We ran mBEEF on Se_{P} (site 2 of 2) in RbP2H3O6 (P-1, triclinic) (sublattice concentration 1/4) (remark: doubtful: it includes the strain energy of another functional's geometry) and found that its energy of substitution is 5.92 eV.
We ran r²SCAN on the (001) surface of Pt6Ni5Zn (Immm) (5.7 Å film) (remark: doubtful) and found that its electron work function is 5.23 eV.
When a free-standing 2D crystal of ordered InSe0.75S0.25 is calculated with HSE06 (remark: doubtful), the EA is 4.23 eV.
When v_{Mo} (q = 0) (site 2 of 4) in Mo3Nb2 (P4/mmm, tetragonal) (Mo-rich limit, 40-atom supercell) is calculated with PET-MAD-S 1.6 (machine-learned potential), the formation energy is 2.02 eV.
We ran PBEsol on ordered Cd0.8Hg0.2S0.6Se0.4 (R3m, rhombohedral) (remark: without LO-TO splitting) and found that its highest-frequency Γ mode without LO–TO splitting is 288 1/cm.
We ran r2SCAN+rVV10 on v_{Ni} (q = 0) in In5Ni (I4/mcm, tetragonal) (In-rich limit, 24-atom supercell) and found that its formation energy is 0.34 eV.
We ran optPBE-vdW on Sc_{Pd} (site 2 of 2) in TiAl3-type InPd3 (sublattice concentration 1/24) and found that its DOS near EF (about ±0.4 eV) is 0.436 states/eV per atom.
We ran r²SCAN on Ni_{Nb} in rhombohedral NbKO3 (with 11.1% nickel) and found that its maximum site-projected spin moment is 0.043 μ_B.